Computed values

Compound	Symmetry	Theory	Result
C8H20N6S2	Cc	HSE06	calculated minimum direct band gap 4.72 eV; calculated band-gap energy (incl. SOC) 4.70 eV
LiAgRhF5	C2/c, #15	r2SCAN	calculated minimum direct band gap 1.76 eV